crystal & symmetry & case & functional & hole eff. mass (directional harmonic avg.) [m_e] \\
\hline
Ge2SSe & Pm & sheet, 2 layers & LDA & 0.315 \\